formula & case & method & remark & thermochemical threshold energy at 0 K [eV] \\
\hline
the gas-phase dissociative ionization e⁻ + RuOF3 → RuOF2⁺ + F + 2 e⁻ & - & B2GP-PLYP-D3(BJ)//ωB97X-D3(BJ) & not checked against measurements; a ground state's spin is unsure & 13.78 \\
the gas-phase dissociative electron attachment e⁻ + MnI(CO)2 → Mn(CO)2⁻ + I & - & PBE0-D3(BJ)//ωB97X-D3(BJ) & not checked against measurements; a ground state's spin is unsure & 2.24 \\
gas-phase dissociative electron attachment e⁻ + HNEt2 → CH3CHNHCH2CH3 + H⁻ & parent molecule: diethylamine & ωB97M-V//ωB97X-D3(BJ) & not checked against measurements & 3.08 \\
the gas-phase dissociative ionization e⁻ + AcOMe → CH3OCO⁺ + CH3 + 2 e⁻ & parent molecule: methyl acetate & ωB97M-V//ωB97X-D3(BJ) & - & 11.38 \\